Calculated properties

surface-hydroxylated m-HfO2(001) (7.6 OH_br/nm²), Cl atom (bonded to Si, and to Hf of the surface; accepting an H bond from O; one of 2 alike) of intact adsorbed SiCl4, coverage 0.95 per nm²; r²SCAN on r²SCAN+rVV10 geometries; ground-state partial charge on Cl from Bader analysis: -0.72 e; QTAIM charge of Cl in the presence of the core hole, including the hole's charge: -0.01 e; adsorbate Bader electron gain in the core-hole state (overstates charge transfer): 0.17; full span of initial-state Cl 2p3/2 XPS shifts within the set of like atoms (highest − lowest): 0.16 eV